chromium palladium arsenide (CrPd$_{5}$As) [P4/mmm] by PET-OMat-S (machine-learned potential) (remark: not the ground state) → V/N 16 Å3/atom